First-principles data

Q: What does PBEsol ΔSCF on r²SCAN+rVV10 geometries give for a surface W atom (bonded to 10 W, and to Cl of the adsorbate; level with the adsorbate-free surface's top heavy atom; one of 2 alike) beside reacted SiHCl3 (split into Cl2HSi (on W) and Cl (on W)) on adsorbate-free W(110) (adsorbate coverage of 0.88 per nm²) (remark: its lab check passed, but had no case like this; other products may be lower)?
A: The W 4f7/2 binding energy (referenced to the Fermi level, calibrated to one measured line) is 31.22 eV and the W 4f7/2 core-level shift with respect to the substrate line is -0.17 eV.